We ran r2SCAN+SOC on a (100)-oriented CrB-type ScGa surface (15.8 Å thick film) and found that its surface energy σ is 1.65 J/m². When Ti substituting for Ta (8-fold site) in TaMo (I4/mmm) (1 in 16) is calculated with HSE06, the N(E) within ~0.4 eV of E_F is 0.568 states/eV per atom. When a sheet of ZrSnS4 (C2/m) (1 layer) is calculated with rVV10, the E_vac − E_VBM is 6.78 eV. When Sr3Ta2O7 (No. 139) is calculated with vdW-DF, the N(E) within ~0.4 eV of E_F is 0.219 states/eV per atom. We ran HSE06 on Zr3V2C5 (No. 166) (remark: doubtful: the cell's symmetry or starting geometry may have kept it from a lower structure) and found that its N(E) within ~0.4 eV of E_F is 0.240 states/eV per atom. We ran r2SCAN on a (110)-oriented TiAuAl surface (No. 216) (8.5 Å thick film) and found that its surface energy σ is 1.95 J/m². When a (010)-oriented CuHgInTe3 surface (No. 8) (6.7 Å thick film) is calculated with HSE06, the E_vac − E_VBM is 5.26 eV. We ran vdW-DF-cx on IrRh2Pt (No. 166) (remark: doubtful: it includes the strain energy of another functional's geometry) and found that its E_form is -0.02 eV per atom. When WMoS2Se2 (No. 26) is calculated with r2SCAN+D3(BJ), the hole effective mass (harmonic mean over directions) is 0.820 m₀. We ran r2SCAN on a (11-20)-oriented Pb2CGe surface (No. 160) (6.1 Å thick film) and found that its computed band gap E_g is 0.00 eV. We ran r2SCAN on a neutral Sr vacancy defect (6-fold site) in Sr3VSi2O8 (No. 164) (42 atoms per supercell, pure elements as reference) and found that its E_form is 4.25 eV. We ran OFR2 on a neutral La vacancy in La2FeAlO6 (I4/m) (40-atom cell, from the pure elements) (remark: not the ground state; doubtful: it includes the strain energy of another functional's geometry) and found that its E_form is 8.97 eV. We ran LDA on a neutral Pd vacancy defect in SrMgPdSi2 (No. 119) (25-atom supercell) and found that its N(E) within ~0.4 eV of E_F is 0.338 states/eV per atom. We ran LDA on Ti5NbNi6Ag3 (No. 65) (middle impurity pair) (remark: doubtful: it includes the strain energy of another functional's geometry) and found that its pair binding energy (negative = bound) is -0.037 eV. When a (11-20)-oriented NiAs-type magnesium telluride surface (10.5 Å thick film) is calculated with r2SCAN, the E_vac − E_VBM is 5.61 eV. We ran r2SCAN+D3(BJ) on S substituting for Cl in YOCl (R-3m) (1 in 8) (remark: doubtful: differences from other cells or methods may come from unequal k-meshes, smearings or other settings) and found that its largest on-site spin moment is 0.714 Bohr magnetons.